Calculated properties

A neutral Sb-on-Al antisite in InAlSb2 (space group P-4m2) (32-atom cell) was studied in DFT-LDA, where its theoretical occupied-unoccupied gap equals 0.054 eV. trigonal Zn6S4SeTe (space group No. 156) was studied in HSE06@PBE, where its theoretical occupied-unoccupied gap equals 1.071 eV. A Cl dopant on a Se site (site 5 of 5) in trigonal TiSn2SSe5 (space group No. 156) (1 of 20 replaced) was studied in r2SCAN+rVV10, where its theoretical occupied-unoccupied gap equals 0.000 eV. An In dopant on a Cd site in tetragonal cadmium monoxide (CdO) (space group No. 136) (1 of 16 replaced) was studied in DFT-LDA, where its theoretical occupied-unoccupied gap equals 0.000 eV.